DFT results

compound; symmetry; functional; remark; result; measured
Cs2MgZnF6; Fm-3m; PET-MAD-S 1.6 (machine-learned potential); -; "VRH shear modulus G 35.67 GPa; VRH-averaged elastic modulus E 92.22 GPa; maximum phonon frequency at Γ (simulation cell) 408.2 cm⁻¹; E_mix (ref. CsMgF₃ and CsZnF₃, both Pm-3m) 1.030 meV per atom; Hill-averaged Poisson ratio 0.293; longitudinal sound velocity vl (polycrystalline) 4.814 km s⁻¹"; -
TaNbP2; P-6m2; MACE-MPA-0 (machine-learned potential); -; "VRH shear modulus G 109.7 GPa; VRH-averaged elastic modulus E 275.2 GPa; C11 282.4 GPa; C12 115.8 GPa; C13 127.0 GPa; C33 397.6 GPa"; -
Ni₄Fe₃Pt; I4/mmm; MACE-MPA-0 (machine-learned potential); -; "VRH shear modulus G 96.42 GPa; VRH-averaged elastic modulus E 250.3 GPa; maximum phonon frequency at Γ (simulation cell) 284.1 cm⁻¹; E_mix (ref. NiFe and NiPt, both P4/mmm) -40.41 meV per atom; Hill-averaged Poisson ratio 0.298; longitudinal sound velocity vl (polycrystalline) 5.694 km s⁻¹"; -
Li₂CoTiO₄; C2/m; GGA-PBE; -; "VRH shear modulus G 61.09 GPa; VRH-averaged elastic modulus E 156.0 GPa; max. atomic spin moment ms 2.468 Bohr magnetons; Hill-averaged Poisson ratio 0.277; longitudinal sound velocity vl (polycrystalline) 6.884 km s⁻¹; transverse sound velocity vt of the polycrystalline aggregate 3.823 km s⁻¹"; -
Pb₈Se₃STe₄; I4/mmm; GGA-PBEsol; -; "VRH shear modulus G 27.72 GPa; VRH-averaged elastic modulus E 69.94 GPa; maximum phonon frequency at Γ (simulation cell) 141.9 cm⁻¹; Hill-averaged Poisson ratio 0.261; longitudinal sound velocity vl (polycrystalline) 3.229 km s⁻¹; transverse sound velocity vt of the polycrystalline aggregate 1.835 km s⁻¹"; -
chalcopyrite MgSiAs₂; I-42d; r²SCAN; -; "VRH shear modulus G 32.62 GPa; VRH-averaged elastic modulus E 84.09 GPa; C11 106.8 GPa; C12 46.19 GPa; C13 54.60 GPa; C33 77.65 GPa"; -
Sb₄Se₃Te₃; C2/m; GGA-PBE; doubtful; "VRH shear modulus G 11.65 GPa; VRH-averaged elastic modulus E 28.40 GPa; Hill-averaged Poisson ratio 0.219; longitudinal sound velocity vl (polycrystalline) 2.374 km s⁻¹; transverse sound velocity vt of the polycrystalline aggregate 1.424 km s⁻¹; elastic-constant Debye temperature TD 147.8 K"; -
AlB2-type HfB2; P6/mmm; PET-OMAD-S (machine-learned potential); -; "VRH shear modulus G 207.8 GPa; VRH-averaged elastic modulus E 477.1 GPa; C11 538.1 GPa; C12 47.72 GPa; C13 127.0 GPa; C33 364.3 GPa"; shear modulus = 223 GPa (ceramic), Young's modulus = 500 GPa (AlB2 type)